DFT results

- fluorite-type CoSi2 (#225), +3% (001) biaxial strain, out-of-plane dimension fixed: SevenNet-0 (machine-learned potential) strain energy per atom 20.89 meV per atom, avg. in-plane stress (+ = tension) 8.418 GPa
- Ge3Si (P3m1), +6.75% shear strain between [0001] and [11-20]: SCAN strain energy per atom 14.60 meV per atom, shearing stress 3.152 GPa
- FeSO4 (#62), +1% [001] uniaxial strain: MACE-MPA-0 (machine-learned potential) strain energy per atom 0.227 meV per atom, uniaxial stress σ (positive in tension) 0.581 GPa
- Ta4Ti3C7 (#8), -3% (001) biaxial strain, out-of-plane dimension fixed: SevenNet-0 (machine-learned potential) strain energy per atom 42.31 meV per atom, avg. in-plane stress (+ = tension) -22.69 GPa
- Sn2GeTe3 (#164), +0.8% (10-10) biaxial strain: GGA-PBEsol strain energy per atom 0.930 meV per atom, avg. in-plane stress (+ = tension) 0.712 GPa
- rhombohedral perovskite LaGaO3, +0.75% (0001) biaxial strain: GGA-PBEsol strain energy per atom 1.354 meV per atom, avg. in-plane stress (+ = tension) 2.724 GPa
- zinc-blende GaSb (F-43m), +1% uniaxial strain along [111]: GGA-PBE strain energy per atom 0.653 meV per atom, uniaxial stress σ (positive in tension) 0.837 GPa
- MgZnO2 (R-3m), -1.2% biaxial strain in the (0001) plane: rigid-ion Morse (force field) strain energy per atom 3.185 meV per atom, avg. in-plane stress (+ = tension) -4.674 GPa
- CdHgS2 (#156), -2.4% (10-10) biaxial strain: GGA-PBEsol strain energy per atom 7.253 meV per atom, avg. in-plane stress (+ = tension) -1.829 GPa
- Al4P2AsSb (#25), +1.5% [001] uniaxial strain: GFN1-xTB (tight binding) strain energy per atom 0.888 meV per atom, uniaxial stress σ (positive in tension) 0.872 GPa
- Mg6ZnS7 (#166), -1.5% [0001] uniaxial strain: MACE-MPA-0 (machine-learned potential) strain energy per atom 1.564 meV per atom, uniaxial stress σ (positive in tension) -1.903 GPa
- Zr3NbN4 (#65), under +1.12% shear between [001] and [010]: PET-MAD-S 1.6 (machine-learned potential) strain energy per atom 0.349 meV per atom, shearing stress 0.830 GPa
- ZnWO4, two-dimensional structure, under an in-plane biaxial strain of -1%: PET-OMAD-S (machine-learned potential) strain energy per atom 1.953 meV per atom, mean normal membrane stress (tension positive) -1.679 N/m
- YGa2 (#191), +3% strain along [0001], no Poisson relaxation: MACE-MPA-0 (machine-learned potential) strain energy per atom 4.949 meV per atom, uniaxial stress σ (positive in tension) 2.541 GPa
- anatase TiO2 (#141), +2% (001) biaxial strain: GFN1-xTB (tight binding) strain energy per atom 5.272 meV per atom, avg. in-plane stress (+ = tension) 4.094 GPa
- cubic BaTiO3 (#221), +1.2% (111) biaxial strain: GGA-PBE strain energy per atom 3.838 meV per atom, avg. in-plane stress (+ = tension) 4.162 GPa
- Ga4TeSeS2 (Fmm2), -0.5% uniaxial strain along [001]: GGA-PBEsol strain energy per atom 0.088 meV per atom, uniaxial stress σ (positive in tension) -0.152 GPa
- Zr7C3N4 (#12), -1.6% (001) biaxial strain: MACE-MPA-0 (machine-learned potential) strain energy per atom 11.23 meV per atom, avg. in-plane stress (+ = tension) -9.093 GPa
- W3Mo2 (#69), -1.2% (100) biaxial strain: PET-OMAD-S (machine-learned potential) strain energy per atom 6.236 meV per atom, avg. in-plane stress (+ = tension) -5.471 GPa
- MgCd2ZnSe4 (#38), -3.6% strain along [100], no Poisson relaxation: PET-OMAD-S+D3(BJ) (machine-learned potential) strain energy per atom 8.623 meV per atom, uniaxial stress σ (positive in tension) -3.091 GPa
- Mg7Ta (#225), +3% [001] uniaxial strain: EAM (force field) strain energy per atom 2.061 meV per atom, uniaxial stress σ (positive in tension) 1.050 GPa
- ZrSi2N4 (#6), -2.4% [010] uniaxial strain: GGA-PBE strain energy per atom 7.330 meV per atom, uniaxial stress σ (positive in tension) -8.041 GPa
- ScGe2SbTe5 (#156), +3% (0001) biaxial strain, out-of-plane dimension fixed: rev-vdW-DF2 strain energy per atom 15.29 meV per atom, avg. in-plane stress (+ = tension) 2.652 GPa
- Al2InGaO6 (#164), +1.6% (0001) biaxial strain, out-of-plane dimension fixed: GGA-PBE strain energy per atom 7.020 meV per atom, avg. in-plane stress (+ = tension) 6.794 GPa
- corundum-type Ga2O3, +2% strain along [0001], no Poisson relaxation: GFN1-xTB (tight binding) strain energy per atom 2.720 meV per atom, uniaxial stress σ (positive in tension) 4.103 GPa
- CdTe, +2.4% (001) biaxial strain: bond-order (force field) strain energy per atom 5.682 meV per atom, avg. in-plane stress (+ = tension) 1.097 GPa
- La2YLuO6 (#156), -2.25% (0001) biaxial strain, out-of-plane dimension fixed: MACE-MPA-0 (machine-learned potential) strain energy per atom 16.07 meV per atom, avg. in-plane stress (+ = tension) -8.101 GPa
- Cd2SSe (#115), +3% (001) biaxial strain, out-of-plane dimension fixed: r²SCAN strain energy per atom 16.43 meV per atom, avg. in-plane stress (+ = tension) 3.117 GPa
- In4Sb3P (#215), +1.5% [110] uniaxial strain: DFT-LDA strain energy per atom 1.323 meV per atom, uniaxial stress σ (positive in tension) 0.917 GPa
- Ta3WN4 (#44), -2% (010) biaxial strain: SevenNet-l3i5 (machine-learned potential) strain energy per atom 18.83 meV per atom, avg. in-plane stress (+ = tension) -14.12 GPa
- Y3Sc4GaN8 (#47), +2% [100] uniaxial strain: GGA-PBEsol strain energy per atom 4.778 meV per atom, uniaxial stress σ (positive in tension) 6.152 GPa
- Ta2O5 (#65), -3% (001) biaxial strain: PET-OMAD-S (machine-learned potential) strain energy per atom 49.28 meV per atom, avg. in-plane stress (+ = tension) -20.86 GPa